{"compound": "orthorhombic HfZrV2Si2Ge2", "space_group": "Pmm2", "system": "uniaxially strained by -1.5% along [001]", "method": "PBEsol", "largest Zr–ligand distance in the first coordination shell [Å]": 2.931, "mean transverse strain ε_trans [%]": 0.524}
{"compound": "tetragonal PdNi2Si6", "space_group": "I4/mmm", "system": "pressurized to 4.5 GPa", "method": "PBEsol", "calculated electronic band gap [eV]": 0.00}
{"compound": "TiMo3", "space_group": "R-3m", "method": "PBEsol", "DOS within ~0.2 eV of E_F [states/eV per atom]": 0.789, "average Fermi velocity [10⁵ m/s]": 5.402, "modulus of rigidity (Hill average) [GPa]": 83.99, "VRH Young's modulus [GPa]": 225.2, "stiffness matrix element C11 [GPa]": 353.8, "stiffness matrix element C12 [GPa]": 166.2}
{"compound": "orthorhombic Sn3HfZr2O9", "space_group": "Cmmm", "method": "SevenNet-0 (machine-learned potential)", "enthalpy of formation [eV per atom]": -2.38}
{"compound": "orthorhombic Hf3ZrO8", "space_group": "Amm2", "method": "HSE06@PBE", "calculated electronic band gap [eV]": 6.38}
{"compound": "tetragonal Ba2BiTaO6", "space_group": "P4/mmm", "system": "pressurized to 6 GPa", "method": "PBE", "volume per atom [Å³/atom]": 15.6}
{"compound": "zinc-blende CuBr", "system": "biaxially strained by +1% in the (111) plane", "method": "GFN1-xTB (tight binding)", "hole eff. mass (directional harmonic avg.) [mₑ]": 2.133, "ΔE vs. the undeformed cell [meV per atom]": 1.076, "half-trace of the in-plane stress tensor (compression negative) [GPa]": 0.710, "expt.": "unstrained CuBr (F-43m): hole mass 1.4 m_e"}
{"compound": "orthorhombic ZnSiO3", "space_group": "Ibam", "method": "PBE", "lattice parameter a [Å]": 9.470, "b-axis lattice constant [Å]": 11.01, "cell parameter along the c axis [Å]": 5.532, "calculated density [g cm⁻³]": 3.257, "mean nearest-neighbour distance [Å]": 1.702, "smallest first-neighbour distance of silicon [Å]": 1.635, "expt.": "ZnSiO3 (ilmenite, R-3): density 5.253 g/cm³ (X-ray density, powder X-ray diffraction)"}